Formula, Symmetry, Case, Theory, Result, lab value
CaLaYHfCON2, "P4/nmm, No. 129", -, r2SCAN meta-GGA, magnetic moment per atom 0.0 μB per atom, -
antifluorite rubidium(I) oxide, "Fm-3m, No. 225", -, r2SCAN meta-GGA, formation enthalpy -1.1 eV/atom, "formation enthalpy -330 kJ/mol (antifluorite, 298 K)"
Sr3MgZnAs2Se2, "R3m, No. 160", neutral missing Se atom, r²SCAN+rVV10, total magnetic moment change ΔM upon vacancy formation 0.00 Bohr magnetons, -
In3Te2Se2 (001), "C2/m, No. 12", -, r²SCAN+rVV10, electron work function 4.7 eV, -
ZnIn2GeP4, I-42m, (211) surface, r²SCAN+rVV10, surface energy per unit area 0.9 J/m2, -
marcasite-type ruthenium diantimonide, -, -, r2SCAN meta-GGA, crystallographic density Dx 8.87 g/cm3; formation energy ΔEcp relative to the most competing phases -139 meV per atom; cohesive energy (E_coh) 4.08 eV/atom, "density 9.063 g/cm³ (loellingite, 298 K)"
Nowotny–Juza LiMgAs, -, -, r2SCAN meta-GGA, average volume per atom 20 A^3/atom, -
HgIn2Se3S, "R-3m, No. 166", without spin polarization, r²SCAN+rVV10, crystallographic density Dx 6.48 g/cm3; cohesive energy (E_coh) 3.04 eV/atom, -